* alpha-quartz SiO2 (P3221), Hf on Si's site next to interstitial F, net spin 0 μB at charge +1 and 1 μB at charge 0, in a metastable form at charge +1: HISS (remark: the same atoms are lower as another defect; a lower electronic state was found; one vibration describes it poorly; from an extrapolated curve; such barriers missed their lab check, and real ones can be far lower) classical electron trapping barrier from configuration-coordinate potential energy curves, defect charge +1 before capture 0.46 eV
* monoclinic HfO₂ (P2₁/c, monoclinic), vacant O site complexed with Lu replacing Hf (VO–LuHf), O site in a shell of 3 Hf, mean radius 2.08 Å, charge states 0 and -1 with net moments of 1 μB and 0 μB respectively: DFT-HSE06 (remark: such barriers missed their lab check, and real ones can be far lower) classical electron trapping barrier from configuration-coordinate potential energy curves, defect charge 0 before capture 0.02 eV, electron capture barrier from Marcus theory (initial charge state 0) 0.01 eV
* monoclinic ZrO₂, Mg replacing Zr (MgZr), total spin moment of 1 μB in the -1 charge state and 0 μB in the -2 charge state: DFT-r2SCAN (remark: one charge is never the lowest (negative U); the host also self-traps holes; from an extrapolated curve; such barriers missed their lab check, and real ones can be far lower) classical hole capture barrier at charge -2 from the configuration coordinate diagram 0.03 eV, ΔEb for h⁺ capture (Marcus), initial charge state -2 0.07 eV
* α-Al₂O₃ (R-3c, rhombohedral), interstitial Cu atom (Cuᵢ), spin-polarized, total moment 1 μB at charge state 0 and 0 μB at charge state -1, not the lowest-energy structure but a metastable one at charge state -1: DD-r2SCAN (remark: one charge is never the lowest (negative U); one vibration describes it poorly; such barriers missed their lab check, and real ones can be far lower) classical electron trapping barrier from configuration-coordinate potential energy curves, defect charge 0 before capture 0.00 eV, electron capture barrier from Marcus theory (initial charge state 0) 0.01 eV